Simulation summary

formula; space group; system; functional; remark; result
WPt2Ni2; C2/m; neutral Ni vacancy, 30-atom cell, from the pure elements; LDA; doubtful: it includes the strain energy of another functional's geometry; E_f 2.09 eV
AgSCO3F3; R-3; 2D sheet, 2-layer stack; rev-vdW-DF2; -; calculated VBM–CBM gap 2.70 eV
Ca3SbBr3; Pm-3m; tin substitutional on antimony, 1 out of 4; MACE-MPA-0 (machine-learned potential); -; substitution energy E_sub 1.62 eV
ZrIn2Tl2Te4; P-1; -; r2SCAN; -; energy relative to the composition-weighted average of Tl4ZrTe4 and In4ZrTe4 in their C2/m forms -4.080 meV/atom
PdAg3; P63/mmc; neutral Pd vacancy, 24-atom cell; r2SCAN; -; electronic DOS in a window of about ±0.4 eV centered on the Fermi energy 0.263 states/eV per atom
PtBaP2; P2/m; neutral vacant phosphorus site, vs. pure elements, 32 atoms/cell; PBEsol; -; E_f 2.25 eV
AlMnSi; P4/nmm; -; r2SCAN; -; net spin moment 0.63 μB per atom
CdPb3SSe3; -; neutral lead on the cadmium site in a sheet, 32-atom host supercell; PBEsol; -; "calculated largest energy gap near the Fermi level 1.102 eV; calculated energy gap between occupied and unoccupied states 1.102 eV"
Zn3Cu2Sc2; C2/m; -; HSE12s; -; calculated VBM–CBM gap 0.00 eV
La3YPt8; Cm; Hf substituting for La (next to 4 La and 12 Pt), 1 in 9; r2SCAN+SOC; doubtful: the average over energy may be far from the value at the Fermi level itself, and can even change the other way; electronic DOS in a window of about ±0.4 eV centered on the Fermi energy 0.489 states/eV per atom
Pd4AuZn5; P4/mmm; neutral Zn-on-Au antisite, 40-atom cell; r2SCAN; -; electronic DOS in a window of about ±0.4 eV centered on the Fermi energy 0.251 states/eV per atom
Hg2Cd3Se5; Cm; neutral vacant selenium site (site 3 of 3), vs. pure elements, 30 atoms/cell; PET-OMAD-S (machine-learned potential); -; E_f 1.91 eV
BiInSe2; R-3m; (10-10) surface plane, 6.1 Å thin film; PBEsol; -; E_vac − E_VBM 4.66 eV
Mo2W2TiTa; I4/mmm; -; PBEsol; -; bulk modulus B_0 254 GPa
HfLu3N4; Cmmm; -; r2SCAN; -; average volume per atom 12.8 Å3/atom
Cd2Zn4Ba5; Amm2; -; PBEsol; -; E_form -0.19 eV atom⁻¹
AuPtCaSr; F-43m; (110) surface plane, 5.1 Å thin film; r2SCAN; -; E_surf 0.57 J/m^2
MgB4; Pnma; -; BEEF-vdW; -; "calculated largest energy gap near the Fermi level 0.365 eV; calculated energy gap between occupied and unoccupied states 0.365 eV"
RbAmCO5; P63/mmc; -; r2SCAN; -; max. atomic spin moment m_s 3.454 μB
MgLa2P2; P4/mbm; (100) surface, 11.5 Å film; HSE06; -; electronic DOS in a window of about ±0.2 eV centered on the Fermi energy 0.267 states/eV per atom
Ti2HfTe6; P-31m; 2D sheet, 1-layer slab; rev-vdW-DF2; doubtful; work function φ 4.91 eV
GaO; Immm; -; OFR2; -; "calculated largest energy gap near the Fermi level 1.889 eV; calculated energy gap between occupied and unoccupied states 1.889 eV"
MoCs2Br6; Fm-3m; neutral vacant cesium site, 36-atom host supercell; PBEsol; -; "electronic DOS in a window of about ±0.4 eV centered on the Fermi energy 0.436 states/eV per atom; near-E_F spin polarization 97.84 %; net magnetic moment of the simulation cell (spin only) 7 μB; max. atomic spin moment m_s 1.334 μB"
Ca2Pd2In; C2/c; -; LDA; -; electronic DOS in a window of about ±0.4 eV centered on the Fermi energy 0.439 states/eV per atom
NiInSb; F-43m; (110) surface plane, 10.9 Å thin film; SG4; -; calculated VBM–CBM gap 0.00 eV
Al3Ru2; I4/mmm; copper substitutional on ruthenium, 1 out of 10; PBEsol+DMFT; -; "largest screened d-shell local moment in the paramagnetic phase 0.049 μB; instantaneous d-shell moment (maximum over sites) 1.368 μB"
Pt7Mg3; C2/m; (100) surface plane, 13.9 Å thin film; HSE06; -; electronic DOS in a window of about ±0.2 eV centered on the Fermi energy 0.475 states/eV per atom
SrPdAgGe2; I-4m2; Zn substituting for Pd, 1 in 5; r2SCAN; -; substitution energy E_sub 0.55 eV
In2Mg; P-62m; (10-10) surface plane, 19.4 Å thin film; r2SCAN; -; "average nearest-neighbour interatomic distance 3.090 Å; distance between the top and bottom atomic planes of the slab 18.17 Å; closest atom–atom distance 3.008 Å"
MgBaO2; Pnma; (010) surface plane, 6.9 Å thin film; r2SCAN; doubtful: the cells may differ in a second way, such as a distortion that only some of them made, so their differences needn't come from the stated change; electron affinity 2.17 eV
TlCsTeSe2; C2/m; (010) surface plane, 5.4 Å thin film; r2SCAN; -; "average nearest-neighbour interatomic distance 2.853 Å; distance between the top and bottom atomic planes of the slab 3.571 Å; closest atom–atom distance 2.533 Å"
CsC; Pnma; phosphorus substitutional on carbon (6-fold site), 1 out of 16; PBEsol; -; "net magnetic moment of the simulation cell (spin only) 1 μB; max. atomic spin moment m_s 0.217 μB"